Compound  System  Functional  Result
rearranged form of fluorinated wurtzite ZnO(10-10), with F  recoil ejection of O from the surface, PKA: O, 3 O-Zn bonds to the surface, depth 1.73 Å below the highest atom, recoil energy 7.681 eV at polar angle 25° from the outward normal, random unblocked azimuth, 1.34 nm² cell, 0 K, single MD trajectory  r²SCAN molecular dynamics  O restoring force (t = 6.72 fs) 3.32 eV/Å; O restoring force (t = 13.41 fs) 4.72 eV/Å; O restoring force (t = 22.23 fs) 3.02 eV/Å; O restoring force (t = 35.85 fs) 1.19 eV/Å; O restoring force (t = 55.68 fs) 0.38 eV/Å; O restoring force (t = 81.44 fs) 0.12 eV/Å
initially adsorbate-free Al(100) slab with O added at an areal density of 6.3 nm⁻²  recoil ejection of O from the surface, outermost surface O, 3-fold coordinated to Al, one run after a 11.14 eV kick straight out along the normal, lateral cell area 1.27 nm², 0 K  r²SCAN molecular dynamics  O restoring force (t = 53.33 fs) 0.41 eV/Å; O restoring force (t = 66.39 fs) 0.21 eV/Å